Ag2BeSiSe4 (Pc, monoclinic) / a search for surface states (r2SCAN+rVV10) / theoretical portion of the bandgap spanned by surface states 0.00 eV / theoretical extension of filled surface states into the gap from the valence band edge 0.00 eV / theoretical band gap narrowing due to unoccupied surface states 0.00 eV
PdAl5F18 (P-1, triclinic) / r2SCAN (remark: the magnetic order is undecided) / net magnetization 0.04 Bohr magnetons per atom
SiS2F12 (R-3, rhombohedral) / r2SCAN+rVV10 / calculated density 2.74 g/cm^3 / energy relative to competing phases 16 meV per atom / cohesive energy Ec 3.78 eV atom⁻¹
In2WO6 (P212121, orthorhombic), interstitial hydrogen / the study of a defect (r2SCAN, against HSE06's band edges, with one trapped carrier's self-interaction removed) / mid-gap defect formation energy in the most favourable chemical-potential limit -0.73 eV
ScZr7C8 (Fm-3m), (100) surface / the study of adsorption in HSE06 (starting from r2SCAN's structures) (remark: on one of two sides that nearly tie) / Ead of H using HSE06 -1.35 eV
CsYbGaSe3 (Cmcm, orthorhombic) / r2SCAN (remark: the magnetic order is undecided) / largest atom-resolved magnetic moment 0.21 μ_B / μ0M 0.01 T / absolute DOS spin polarization at EF 82 % / min(E_non-FM) − EFM 0.0 meV per magnetic atom
vaterite LuBO3 (C2/c, monoclinic) / an estimate of Ce³⁺'s light (r2SCAN+U ΔSCF and a learned potential's force constants, scaled to measurement) / estimated photon energy of 5d → 4f emission from trivalent cerium 3.16 eV
YHf3N5 (Cmcm, orthorhombic) / HSE06 / E_form -1.81 eV atom⁻¹